Computed values

bare MgO(100), etch step *MgCl + HCl(g) → *MgCl-Cl + H (on 1 O) (HCl splitting its H-Cl bond; once the site has reacted with 1 HCl), 1.41 nm² cell by rev-vdW-DF2//r2SCAN+rVV10 (remark: not checked against measurements; other bonds change too) → ΔE_rxn from isolated reactants to product -0.81 eV
(0001) face of beta-Si3N4 carrying 6.0 NH2 sites and 6.0 NH sites per nm², band of the Si-N stretch of NH2 bonded to Si (mixed with the rock of CH3 bonded to Si; one mode per cell) at the reacting site after the step N-H* + SiMe3Cl → N-SiMe3* + HCl, 1.5 nm² supercell by DFT-PBEsol (remark: such values missed their lab check in r2SCAN+rVV10; the product may have lower forms) → harmonic wavenumber 839 cm^-1
amorphous multicomponent oxide with In, Ga and Zn cations in a mole ratio of 1:2:1, O atom (bonded to 2 Ga and 1 Zn; 2.66 Å from the defect) at an O vacancy holding one H (charge -1; as H on metal; the missing O was bonded to 1 In and 2 Ga; nearest metals Ga at 1.9 Å, Ga at 1.9 Å, Zn at 3.0 Å, Ga at 3.1 Å and Ga at 3.2 Å) by HSE06 on r2SCAN geometries (remark: such values missed their lab check; a learned potential made the glass; it may ionize in a larger cell; metals trap two of the electrons, and in HSE06 such forms are almost never as stable as charge +1; includes a lasting rearrangement of the glass; the sign means little, as η is near 1) → ¹⁷O quadrupole coupling constant (C_Q) -5.24 MHz
clean GaN(10-10), ordered monolayer of the phosphonic acid C10H6F17O3P (R-PO(OH)2 → RPO3H* + H*, R = 1H,1H,2H,2H-perfluorodecyl, H* on a surface anion), molecules packed at 3.04 per nm², 1 to a cell by optB88-vdW on rev-vdW-DF2 geometries (remark: this kind of calculation missed its lab check; such changes were mostly too negative; protons moved, so the layer isn't quite the equation's product) → Φ_coated − Φ_uncoated (step in E_vac at zero band bending) 2.34 eV
Hf(NH2)Br3* dissociation into HfBr3* and NH2* on the Hf/N-terminated HfN(100) surface by harmonic transition-state theory on RPBE//rev-vdW-DF2 → log10 kf(200 °C) in s⁻¹ -3.0, log10 kf(300 °C) in s⁻¹ -0.2, log10 kf(400 °C) in s⁻¹ 1.8, log10 of the reverse rate constant in s⁻¹ at 300 °C, per site at unit coverages 10.6
shorted FeCAP made of (001)-oriented Pca21 Hf0.5Zr0.5O2 and W(110) electrodes, 8 cation planes thick, ordered alloy, bcc W strained to fit the film, abrupt single-domain model, polarization counted from cubic fluorite, with Ru in place of the metal of the electrode's first plane at its top interface, at the top electrode by spin-polarized r2SCAN+rVV10 on geometries relaxed without spin (remark: the same calculation in r2SCAN+rVV10 missed its lab check; an electrode reconstructed; includes any change in the interface's bonding) → n-type Schottky barrier for P away from the electrode relative to P toward it -0.53 eV
monoclinic As2Se3 (P21/c), interstitial Ag, in the growth that favours it most, with chemical potentials relative to the elements of -0.11 eV for Ag by r2SCAN+rVV10 with HSE06 band edges (remark: a lower state may be missing; the defect may not keep this charge in a larger cell; not checked against measurements) → E_form at the VBM (q = +3) 0.19 eV
m-HfO2, Zr-for-Hf substitution adjacent to a La-for-Hf substitution, charge +1, spin 1, about C1 symmetry, nucleus: Zr with 7 O at 2.05 to 2.20 Å, part of the defect, 2.05 Å from the atom with the most spin by DFT-HSE06 (remark: the isotropic part is numerically unsure by about 3 MHz; the isotropic part lacks core polarization) → ⁹¹Zr principal hyperfine coupling constant of smallest magnitude 5.96 MHz, A(⁹¹Zr) principal value (middle in magnitude) 7.01 MHz, zirconium-91 principal hyperfine coupling (largest in magnitude) 7.11 MHz
the aqueous cleavage of the Si-C bond of Si(OH)2F-CH2SiH3 (a cluster model of SiC or SiCO) by F⁻ with NH4⁺, 3 further explicit waters, etchant at 1 mol/L, its parts already together, associative path by r2SCAN-D4/SMD//B3LYP-D4 (remark: this method missed its lab check) → ΔG‡(25 °C, largest rise from reactants or any earlier minimum) 139.2 kJ/mol, log10 k (Eyring, per bond, k in s⁻¹, 25 °C, 1 M preassociated etchant) -11.6
MgZn3Se4 (P-43m), C on Mg's site, an ordered alloy by DD-RSH-CAM → d_min(C–Se), q = -2 1.78 angstrom, C off-site displacement, q = -2 2.98 angstrom
gas-phase ligand-exchange reaction HfH3Cl + BH3 → HfH4 + BH2Cl by CCSD(T)//ωB97X-D3(BJ) (remark: not checked against measurements) → ΔH of reaction at 298 K 130.8 kJ/mol
zinc-blende GaP (F-43m), interstitial Ga, net spin 0 μB at charge +1 and 1 μB at charge 0 by HISS (remark: one charge is never the lowest (negative U); one vibration describes it poorly; from an extrapolated curve; such barriers missed their lab check, and real ones can be far lower) → ΔEb for electron capture, q = +1 (classical, from potential energy curves along the configuration coordinate) 0.25 eV, electron capture barrier from Marcus theory (initial charge state +1) 0.13 eV
SiO2 (P42/mnm), rutile-type structure, uniaxial tension along [100], other stresses relaxed by RPBE (remark: the same calculation in r2SCAN missed its lab check; in r2SCAN an instability sets in before the peak) → tensile σ_ideal (first true-stress peak) 24.8 GPa
reaction Mo((CH3)3CN)2(N(CH3)2)2* → Mo((CH3)3CN)(N(CH3)2)2* + (CH3)3CN* on Mo(321) precovered with 9.0 NH per nm², 1.67 nm² surface supercell by harmonic transition-state theory on rev-vdW-DF2 (remark: this method missed its lab check on clean surfaces' barriers; the layer rearranges into a higher form than its reference, and a lower one may exist; it may split as it lands; the barrier may be far too high, as the path may not begin at the reactant's lowest pose; the search may have missed a lower arrangement of the layer; DFT didn't follow the whole path; may be too fast, as any rise to the separated fragments isn't counted) → log10 kf(200 °C) in s⁻¹ -13.1, log10 kf(300 °C) in s⁻¹ -8.7, log10 kf(400 °C) in s⁻¹ -5.5
Ge(100)-(2×1), with one H on each dimer atom, after replacing 0.8 H per nm² by Br, reaction H(surface) + HBr(g) → Br(surface) + H2(g), 1.28 nm² cell by (RPA+rSE)@PBEsol//r2SCAN+rVV10 (remark: r2SCAN+rVV10 missed its lab check on metals) → ΔEr averaged over coverage from 0 to this value -0.95 eV
Al0.67Sc0.33N in the sodium chloride structure with Hf occupying 2.08% of the cation positions and C occupying 2.08% of the anion positions, zero stress, one Al31Sc16HfCN47 special quasirandom structure (SQS) by DFT-r2SCAN (remark: not checked against measurements) → unit-cell edge length a 4.237 angstrom
reaction cyclo[CH2CH2CH2CH2CH]* → cyclo[CH2CH2CH2CHCH]* + H* on Al-terminated Ni2Al3(10-11) by RPBE//rev-vdW-DF2 → ETS − EIS, with the adsorbed reactant as initial state 1.09 eV
fluorinated wurtzite ZnO(10-10), with 11.9 F per nm², surface Zn atom (bonded to 3 F and O, and to O of the adsorbate; 1.3 Å below the adsorbate-free surface's top heavy atom) beside intact adsorbed acetic acid, coverage 0.75 per nm² by HSE06 ΔSCF on r2SCAN+rVV10 geometries (remark: its lab check passed, but had no case like this; the surface is metastable, as it has a lower form; its calibration, in a metal, may not carry over) → Zn 2p3/2 core ionization energy (relative to the vacuum level of the surface with no adsorbate, calibrated using one experimental peak) 1028.63 eV
Hf0.5Zr0.5O2:(Ta,N) in the polar Pca2₁ phase, 12.5% cation-site Ta and 6.25% anion-site N, zero stress, one Hf14Zr14Ta4O60N4 special quasirandom structure (SQS) by r2SCAN+rVV10 (remark: not checked against measurements) → isotropic aggregate bulk modulus, (KV + KR)/2 226 GPa, modulus of rigidity (Hill average) 117 GPa
H transfer from adsorbed SiH2Cl2 to the surface, leaving adsorbed SiHCl2, on Si-terminated C54-TiSi2(111) already bearing 1.7 C6H6 per square nanometer, 1.82 nm² surface supercell by RPBE//rev-vdW-DF2 (remark: it may split as it lands; the reactant is unbound in this method, so this means little) → ETS − EIS, with the adsorbed reactant as initial state 0.02 eV
ZrAl3 (I4/mmm), DO₂₃, stretched along [110] with transverse and shear stresses relaxed by DFT-r2SCAN → ΔV/V0 at 1% tensile strain 0.7 %, ΔV/V0 at 2.5% tensile strain 1.8 %, ΔV/V0 at 5% tensile strain 3.5 %, ΔV/V0 at 7.5% tensile strain 5.1 %, ΔV/V0 at 10% tensile strain 6.7 %, ΔV/V0 at 12.5% tensile strain 8.0 %
m-ZrO2, N-for-O substitution adjacent to a N-for-O substitution, charge +2, spin 1, on the O site with 3 Zr at a mean 2.09 Å and the O site with 3 Zr at a mean 2.09 Å, about C1 symmetry, nucleus: N with 1 N at 1.26 Å and 2 Zr at 2.23 to 2.28 Å, part of the defect and with the most spin by DFT-HSE06 (remark: the ground state is unsure) → ¹⁴N HFC principal value Aii (lowest in magnitude) -9.68 MHz, intermediate-magnitude principal value of the ¹⁴N hyperfine tensor 14.1 MHz, A(¹⁴N) principal value (largest in magnitude) 33.8 MHz, core-polarization contribution to the ¹⁴N isotropic hyperfine coupling constant -21.6 MHz
amorphous multicomponent oxide with In, Ga and Zn cations in a mole ratio of 2:1:1, O atom (bonded to 3 In and 1 Ga; 3.00 Å from the defect) at an O vacancy holding one H (charge -1; as H on metal; the missing O was bonded to 1 In, 2 Ga and 1 Zn; nearest metals Ga at 1.6 Å, Ga at 1.6 Å, Zn at 2.1 Å, In at 2.1 Å and In at 3.7 Å) by DFT-r2SCAN (remark: such values missed their lab check; a learned potential made the glass; it may ionize in a larger cell; metals trap two of the electrons, and in HSE06 such forms are almost never as stable as charge +1) → ¹⁷O quadrupole coupling constant (C_Q) -1.46 MHz, electric field gradient asymmetry parameter 0.65
wurtzite AlN (P63mc), Fe on Al's site, charge +1, spin 2, about C3v symmetry, nucleus: Al with 4 N at 1.87 to 1.95 Å, 3.12 Å from the atom with the most spin, mean of 3 alike by DD-PBE0 on HSE06 geometries → ²⁷Al CQ 6.65 MHz, N↑ − N↓ in the atom's Voronoi cell 0.008 electrons